Simulation summary

Q: What does r2SCAN give for ZnAu2Ba (R-3m)?
A: The average atomic basin volume of barium from Bader analysis is 28.0 Å^3, the average atomic basin volume of gold from Bader analysis is 28.3 Å^3 and the average atomic basin volume of zinc from Bader analysis is 17.0 Å^3.